Formula & Space group & Case & Theory & Result \\
\hline
Sb$_4$Te$_5$S & No. 8 & - & HSE06 with spin-orbit coupling & calculated energy gap 0.09 eV \\
Ba15CaSn8O32 & Cm & (20-1) surface & r²SCAN & surface energy γ 0.56 J m-2 \\
monoclinic gadolinia(401) slab & No. 12 & - & r²SCAN & surface energy γ 0.99 J m-2 \\
LiCd$_3$ & No. 194 & - & r²SCAN & density 7.30 g/cm3; E$_{compound}$ − E$_{competing}$ phases -17 meV per atom; energy of cohesion 1.38 eV/atom; Fermi-level density of states 0.27 per eV per atom \\
Ba6As3O2 & I4/mmm & - & r²SCAN+rVV10 & volume 32.0 Å³ per atom \\
Ca3Ga2P4 & C2/c & - & r²SCAN & volume 22.3 Å³ per atom \\
bismuth niobate (BiNbO$_4$) & No. 52 & - & r²SCAN & ΔH$_f$ -2.30 eV/atom \\
ScMo$_2$O$_6$ & No. 2 & - & r²SCAN+U+rVV10 & density 5.32 g/cm3; E$_{compound}$ − E$_{competing}$ phases 25 meV per atom \\